| crystal | case | theory | remark | ΔE$_{rxn}$ (electronic) [eV] | thermodynamic driving force as ΔG of reaction at 200 °C, each gas at 1 bar [eV] | thermodynamic driving force as ΔG of reaction at 300 °C, each gas at 1 bar [eV] | thermodynamic driving force as ΔG of reaction at 400 °C, each gas at 1 bar [eV] |
|---|---|---|---|---|---|---|---|
| the reaction 5 Zn(C2H5)2(g) + MoF5(g) → Mo(s) + 5 Zn(C2H5)F(g) + 5 C2H4(g) + 5/2 H2(g) | - | r²SCAN+rVV10//rev-vdW-DF2 | this method missed its lab check, putting depositions too far uphill | 3.33 | -1.48 | -2.34 | -3.18 |
| reaction 1/2 [IrCl3]2(g) + 1/2 SiH3N(CH3)2(g) → Ir(s) + 1/2 SiHCl3(g) + 1/2 CH3NCH2(g) + 3/2 HCl(g) | - | RPBE//rev-vdW-DF2 | this method missed its lab check, putting depositions too far uphill | -2.30 | -3.34 | -3.54 | -3.73 |
| reaction TiCpCl3(g) + 21/4 SiH3Cl(g) → TiSi2(s) + CpH(g) + 7/4 SiHCl3(g) + 3/2 SiCl2(g) + 13/2 H2(g) | - | rev-vdW-DF2 | this method missed its lab check, putting depositions too far uphill | 2.21 | -0.39 | -0.87 | -1.36 |
| reaction 6 RuSi(s) + Si3H8(g) → 3 Ru2Si3(s) + 4 H2(g) | - | rev-vdW-DF2 | not checked against measurements | -2.63 | -3.98 | -4.23 | -4.49 |
| reaction Ru(cymene)(tmm)(g) + 28 O3(g) → Ru(s) + 14 CO2(g) + 10 H2(g) + 28 O2(g) | cymene: p-cymene, tmm: trimethylenemethane | rev-vdW-DF2 | this method missed its lab check, putting depositions too far uphill | -91.27 | -107.43 | -110.52 | -113.58 |
| reaction 3 MoO2Br2(g) + 4 SiHCl3(g) + 4 H2(g) → MoSi2(s) + 2 MoOBr3(g) + 2 SiCl4(g) + 4 HCl(g) + 4 H2O(g) | - | RPBE//rev-vdW-DF2 | this method missed its lab check, putting depositions too far uphill | 2.46 | 2.27 | 2.09 | 1.93 |
| reaction Rh(Me-amd)(CO)2(g) + 4 H2O(g) → Rh(s) + 2 CO2(g) + 2 HCN(g) + 2 CO(g) + 15/2 H2(g) | Me-amd: N,N'-dimethylacetamidinate | RPBE//rev-vdW-DF2 | this method missed its lab check, putting depositions too far uphill | 6.06 | -0.64 | -1.70 | -2.76 |
| reaction Ti(C6H6)2(g) + Al(C2H5)3(g) → TiAl(s) + 3/2 C6H6(g) + 9/2 C2H4(g) | - | rev-vdW-DF2 | this method missed its lab check, putting depositions too far uphill | 2.30 | -0.62 | -1.18 | -1.74 |
| reaction Ru(EtCp)2(g) + SiH4(g) → RuSi(s) + 2 cyclo[C(CHCH3)CHCHCHCH](g) + 3 H2(g) | - | RPBE//rev-vdW-DF2 | this method missed its lab check, putting depositions too far uphill | 0.86 | -1.60 | -2.03 | -2.47 |
| reaction Ni(CH2CHCH2)Cp(g) + 2 SiH4(g) → NiSi2(s) + 8/5 CpH(g) + 21/5 H2(g) | - | r²SCAN+rVV10//rev-vdW-DF2 | this method missed its lab check, putting depositions too far uphill | -1.52 | -3.14 | -3.44 | -3.74 |
| reaction NbCp(CO)4(g) + 2 SiH4(g) → NbSi2(s) + 5/2 C2H2(g) + 4 CO(g) + 4 H2(g) | - | r²SCAN+rVV10//rev-vdW-DF2 | this method missed its lab check, putting depositions too far uphill | 7.77 | 2.28 | 1.25 | 0.22 |
| reaction 3 TiSi(s) + Si3H8(g) → 3 TiSi2(s) + 4 H2(g) | - | r²SCAN+rVV10//rev-vdW-DF2 | not checked against measurements | -0.80 | -2.30 | -2.58 | -2.86 |
| the reaction HCOOH(g) → 3/4 CO2(g) + 1/4 CH4(g) + 1/2 H2O(g) | - | r²SCAN+rVV10//rev-vdW-DF2 | not checked against measurements | -0.51 | -0.81 | -0.87 | -0.93 |
| reaction RhF6(g) + 5/2 SiH2Cl2(g) → RhSi(s) + 3/2 SiF4(g) + 5 HCl(g) | - | RPBE//rev-vdW-DF2 | this method missed its lab check, putting depositions too far uphill | -12.33 | -14.06 | -14.40 | -14.75 |
| reaction 3 Ir(C2H4)2Cp(g) + SiHCl3(g) + 5/2 H2(g) → Ir3Si(s) + 3 CpH(g) + 6 C2H4(g) + 3 HCl(g) | - | r²SCAN+rVV10//rev-vdW-DF2 | this method missed its lab check, putting depositions too far uphill | 0.95 | -3.50 | -4.40 | -5.27 |
| reaction Ti(N(CH3)2)3Cp(g) + 4 AlH3(N(CH3)3)(g) → Al3Ti(s) + AlCp(g) + 4 N(CH3)3(g) + 3 HN(CH3)2(g) + 9/2 H2(g) | - | rev-vdW-DF2 | this method missed its lab check, putting depositions too far uphill | 1.50 | -3.17 | -4.13 | -5.09 |